SiBr3CH3/Mo(110) / optB88-vdW//rev-vdW-DF2 (remark: the same calculation in rev-vdW-DF2 missed its lab check on binding energies) / harmonic Gibbs free energy of adsorption at 10 Pa and 200 °C 0.20 eV / harmonic Gibbs free energy of adsorption at 10 Pa and 300 °C 0.45 eV / harmonic Gibbs free energy of adsorption at 10 Pa and 400 °C 0.70 eV
In-Zn-O in the amorphous phase (In:Zn at. ratio 1:2), O atom (neighbours Zn at 1.98 Å (which has 4 O), Zn at 2.01 Å (4 O), In at 2.15 Å (5 O), In at 2.33 Å (4 O); 3.18 Å from the defect) at an O vacancy (charge +1; the missing O was bonded to 1 In and 3 Zn; nearest metals Zn at 1.9 Å, Zn at 2.5 Å, In at 2.5 Å, Zn at 2.7 Å and Zn at 3.0 Å) / r2SCAN (remark: a learned potential made the glass; this form is never the stable one in HSE06) / atomic s spin population ρs in the PAW sphere 0.009 electrons / np↑ − np↓ within the atomic PAW sphere 0.095 electrons
•Ge≡Ge3 defect near the GeO2/Ge(001) interface, 1.5 Å into the Ge from interface 2, total charge +1, reaction: Ge-H + H on an anion → bare Ge + H2 / HISS (remark: one path at one site in one model; the end is hardly a minimum; the reactants have a lower arrangement; not checked against measurements) / reaction energy (negative = exothermic) 0.92 eV
aqueous cleavage of the Si-Si bond of SiH(OH)-SiH2 in the ring SiH(OH)(SiH2)3 (a cluster model of amorphous silicon) by OH⁻, 3 additional explicit water molecules, 1 M etchant, associative mechanism / LC-ωPBE-D3(BJ)/SMD//B3LYP-D4 (remark: this method missed its lab check) / ΔGPC relative to isolated reactants (T = 25 °C) -140.9 kJ mol⁻¹